According to DFT-PBE, FeB-type zirconium monosilicide(001) surface (10.6 Å thick film) has a work function of 3.87 eV.

According to DFT-PBEsol, Ge$_2$SnN$_4$ (Pm) has a mean electron effective mass of 0.19 electron masses.

According to PBE+D3(BJ), the (11-20) surface of Sn2CGe (R3m) (7.8 Å film) has a calculated band gap of 0.17 eV.

According to HSE06@PBE, a sheet of Bi2Sb4Te9 has an ionization potential of 5.32 eV.

At the PBE0@PBE level, a neutral S vacancy (site 4 of 4) in zinc sulphide (R3m) (cell size N$_{atoms}$ = 32) shows a calculated widest gap near the Fermi level of 3.156 eV and a calculated gap between filled and empty levels of 3.156 eV. When undoped ZnS (zincblende, F-43m) is measured, the band gap is 3.7 eV (300 K).

At the DFT-HSE06 level, the indium gallium aluminum arsenide InGaAlAs$_3$ (P3m1) shows a calculated band gap of 0.74 eV.

According to DFT-r2SCAN, ZrTiN2 (P4/mmm) has a density of states within about 0.4 eV of the Fermi level of 0.417 states/eV per atom.

According to DFT (LDA), Pb substituting for In in indium gallium aluminum oxide InGa$_2$AlO$_6$ (R3) (site fraction 1/4) has a lattice constant a of 5.065 Å, a lattice constant c of 13.54 Å, a mean distance from the doped site to its 6 nearest neighbours of 2.290 Å and a change in volume per atom of 1.581 %.

At the LAK level, VScCaSrO$_6$ (I-4) (remark: doubtful) shows a mean electron effective mass of 1.30 electron masses.

At the DFT-PBEsol level, the (11-20) surface of α-GeTe (R3m) (10.4 Å film) shows a mean distance to the nearest neighbour of 2.720 Å, a distance between the film's outermost nuclei of 8.226 Å and a shortest distance between two atoms of 2.631 Å.

According to DFT (LDA), the (10-10) surface of K2ClBr (R-3m) (3.8 Å film) has a surface energy of 0.34 J/m².

According to DFT-HSE06, an atomically thin sheet of stannous oxide has a calculated band gap of 3.94 eV.